First-principles data

With r2SCAN, we obtain for La2Hf2O5S2 (I4/mmm, no. 139) a formation energy of -3.4 eV/atom.